DFT results

Crystal  Symmetry  System  Theory  WF [eV]
Al₂CuRu₃(112̄0) slab  P3̄m1  slab thickness = 8.4 Å  r²SCAN  4.77
Ag₅Ba₃  -  thin film exposing the (110) face, thickness ~9 Å, La replacing the outermost Ba atoms  r²SCAN  2.87